DFT results

CrGeV (space group Pnma, #62)
functional: r2SCAN meta-GGA
germanium 4p occupation number per atom: 3.2
centroid of the occupied Ge 4p PDOS (EF = 0): -3.89 eV